First-principles data

Crystal	Symmetry	Case	Functional	Spread in axial thermal expansivity (largest minus smallest) from 300 to 1200 K, by molecular dynamics with a foundation-model potential [×10⁻⁶ K⁻¹]
tetragonal VThO4	I41/amd, No. 141	temperature: 1200	PET-OMat	3.5